Computed values

HSE06-D3(BJ)//r2SCAN+rVV10 with a CCSD(T) cluster correction gives the reaction O-SiH2(NEt2)* + NH3 → O-SiH(NH2)(NEt2)* + H2 (co-reactant's ligand exchange; following O-H* + SiH2(NEt2)2 → O-SiH2(NEt2)* + HNEt2; the grafted Si is bonded to one O of the surface) on α-cristobalite SiO2(101) with 4.9 single silanols per nm² (1.63 nm² cell) (remark: not checked against measurements) an adsorption energy E_ads of the reactant (negative = exothermic) of -0.69 eV, an E_rxn (non-interacting reactants to non-interacting products) of -0.68 eV, an energy change on going from infinitely separated reactants to surface-bound products, before any desorb of -0.76 eV and a gaseous product desorption energy of 0.08 eV.